DFT results

Y3InS (space group Cmcm), (100) surface, 3.9 Å film by DFT-PBEsol → density of states within about 0.2 eV of the Fermi energy 1.124 states/eV per atom
tetragonal Ir8Ti (space group I4/mmm, no. 139), (110)-oriented surface, thickness t = 17.2 Å by DFT-r2SCAN → density of states within about 0.2 eV of the Fermi energy 1.107 states/eV per atom
trigonal PtPdSb2 (space group P-3m1, no. 164), (10-10)-oriented surface, thickness t = 7.1 Å by DFT (LDA) → density of states within about 0.2 eV of the Fermi energy 0.697 states/eV per atom
hexagonal SnTiScN (space group P63mc, no. 186), (10-10)-oriented surface, thickness t = 13.7 Å by HSEsol → density of states within about 0.2 eV of the Fermi energy 0.408 states/eV per atom